Simulation summary

We ran DFT (PBEsol) on the orthorhombic W2Re(001) surface (Fmmm) (19.9 Å thin film) and found that its DOS within ~0.2 eV of E_F is 0.853 states/eV per atom.
When the hexagonal AgCl(10-10) surface (P63mc) (14.6 Å thin film) is calculated with DFT (PBEsol), the ionization potential (IP) is 6.38 eV. In the lab, AgCl (Fm-3m) shows an ionisation energy of 7.55 eV (UPS).
When a sheet of Bi2Te3 (R-3m) (1 layer) is calculated with DFT-LDA (remark: doubtful: it includes the strain energy of another functional's geometry), the enthalpy of formation is -0.14 eV atom⁻¹.
When orthorhombic Li3Au2F5 (Immm) is calculated with DFT (PBE), the DOS within ~0.4 eV of E_F is 0.238 states/eV per atom.
When a chlorine dopant on an oxygen site in rhombohedral Al2O3 (R-3) (1 in every 24 substituted) is calculated with PBE+D4, the calculated widest DOS gap near the Fermi level E_F is 5.164 eV and the calculated electronic gap between occupied and empty levels is 0.000 eV. Experiment gives undoped Al2O3 (hR10, R-3c) a band gap of 8.7 eV (ceramic, >99% purity).
We ran DFT (PBE) on a thin (10-11)-oriented layer of LaGa2 (roughly 9 Å in thickness, outermost Ga sites occupied by Pd) and found that its vacuum work function is 3.44 eV.
We ran DFT (PBEsol) on the rhombohedral KTiPBr(11-20) surface (R3m) (5.7 Å thin film) (remark: doubtful: the cells may differ in a second way, such as a distortion that only some of them made, so their differences needn't come from the stated change) and found that its nearest-neighbor distance averaged over all atoms is 2.592 Å, its geometric slab thickness excluding atomic radii is 5.525 Å and its separation of the closest pair of atoms is 2.305 Å.
When orthorhombic Ta2V2C3N (Fmm2) is calculated with r2SCAN meta-GGA, the enthalpy of formation is -0.46 eV atom⁻¹.
We ran r2SCAN meta-GGA on cubic La4Ag8Mg3In (Pm-3m) and found that its mass per unit volume is 7.060 g cm⁻³, its nearest-neighbor distance averaged over all atoms is 3.115 Å, its unit-cell edge length a is 7.229 Å, its mean In–neighbor distance (8 nearest neighbors) is 3.161 Å and its mean Mg–neighbor distance (8 nearest neighbors) is 3.120 Å.
We ran r2SCAN meta-GGA on orthorhombic CdO (Cmc21) (ε_biaxial = +1%, strain plane (11-20)) and found that its calculated electronic gap between occupied and empty levels is 0.135 eV.
When the monoclinic ordered PbS0.8Te0.2(010) surface (C2/m) (4.3 Å thin film) is calculated with r2SCAN meta-GGA, the ionization potential (IP) is 4.96 eV.
When monoclinic ordered Mg0.25Cd0.25Zn0.5Se (Cm) is calculated with DFT (PBEsol), the enthalpy of formation is -0.76 eV atom⁻¹.
When the tetragonal IrO2(100) surface (P42/mnm) (9.0 Å thin film) is calculated with DFT (PBEsol), the DOS within ~0.2 eV of E_F is 0.688 states/eV per atom.
We ran DFT (PBEsol) on a titanium dopant on a zirconium site in tetragonal ZrSiS (P4/nmm) (biaxial ε_∥ = -2.4% on (001), doping level 1/8) and found that its unit-cell edge length a is 3.438 Å, its c lattice constant is 8.112 Å, its mean dopant-site bond length (CN = 9) is 2.656 Å and its ΔV/V (per-atom volumes) is -0.860 %.
When orthorhombic ordered Hf0.75Ti0.25O2 (Immm) is calculated with MACE-MPA-0 (machine-learned potential), the mean atomic volume is 12.2 Å³ per atom.
When the trigonal TiAlN2(11-20) surface (P3m1) (6.3 Å thin film) is calculated with r2SCAN meta-GGA, the ionization potential (IP) is 3.60 eV.
We ran MS2 on an oxygen dopant on a nitrogen site (4-fold site) in monoclinic AlBN2 (Pm) (1 in every 16 substituted) (remark: doubtful: it includes the strain energy of another functional's geometry) and found that its substitution energy E_sub is -1.17 eV.
We ran SevenNet-0 (machine-learned potential) on tetragonal ordered AgBr0.5Cl0.5 (P4/mmm) and found that its mixing energy relative to AgBr and AgCl in the Fm-3m structure is 0.754 meV atom⁻¹.
When rhombohedral ordered Ba0.5Sr0.5TiO3 (R3m) is calculated with rSCAN, the calculated widest DOS gap near the Fermi level E_F is 2.848 eV and the calculated electronic gap between occupied and empty levels is 2.848 eV. Measurements on Ba0.5Sr0.5TiO3 (alloy, Pm-3m) find an optical gap of 3.05 eV (film, spin-coated at 5500 rpm on Si, annealed at 850 C, Tauc plot from reflectance).
We ran DFT (PBEsol) on the BC8 Si(110) surface (H-passivated thin film, t = 7.0 Å) and found that its surface formation energy with respect to the bulk and H2 molecules is 0.159 J/m2.
When the orthorhombic WMo2Si6(001) surface (Immm) (4.8 Å thin film) is calculated with DFT (PBEsol), the nearest-neighbor distance averaged over all atoms is 2.537 Å, the geometric slab thickness excluding atomic radii is 3.033 Å and the separation of the closest pair of atoms is 2.526 Å.
When L12 YAl3 (Pm-3m) is calculated with DFT (PBEsol), the DOS within ~0.4 eV of E_F is 0.312 states/eV per atom.
When CdZnSeS (I212121) is calculated with PET-OMat-S+D3(BJ) (machine-learned potential), the mean atomic volume is 23.8 Å³ per atom.
We ran MACE-MPA-0 (machine-learned potential) on trigonal ordered Sr0.25Ca0.75Mg2 (P3m1) and found that its isotropic aggregate V_S is 3.015 km/s and its Debye temperature from elastic constants is 323.9 K.
When a thin (010)-oriented layer of ZrO2 (roughly 8 Å in thickness, outermost Zr sites occupied by Hf) is calculated with DFT (PBE), the ionization potential (IP) is 3.87 eV.
We ran rev-vdW-DF2 on P substituting for Cl in ZrCl3 (P63/mcm) (1 in 18) and found that its substitution energy E_sub is 2.44 eV.
When the (11-20) surface of LaYO3 (P3m1) (3.8 Å film) is calculated with DFT (PBE) (remark: doubtful: it includes the strain energy of another functional's geometry), the γ_surf is 0.89 J/m2.
When La substituting for Ba in trigonal BaSi2 (P-3m1) (1 in 9) is calculated with DFT (PBE), the unit-cell edge length a is 4.085 Å, the c lattice constant is 5.228 Å, the mean dopant-site bond length (CN = 6) is 3.249 Å and the ΔV/V (per-atom volumes) is -2.138 %.
When the trigonal Si2CGe(11-20) surface (P3m1) (6.8 Å thin film) is calculated with DFT (PBEsol), the γ_surf is 0.47 J/m2.
When TaMoSe2Te2 (P3m1) (under +1.2% of biaxial strain in the (0001) plane) is calculated with rev-vdW-DF2, the DOS within ~0.4 eV of E_F is 0.416 states/eV per atom.
We ran HSE06 hybrid DFT on an oxygen dopant on a nitrogen site in cubic WN2 (Fd-3m) (1 in every 16 substituted) (remark: doubtful) and found that its total magnetic moment per cell is 1 μB.
When a neutral magnesium-on-lanthanum antisite in trigonal MgLaGa (P31m) (27 atoms per supercell, pure elements as reference) is calculated with r2SCAN meta-GGA, the formation enthalpy is 1.35 eV.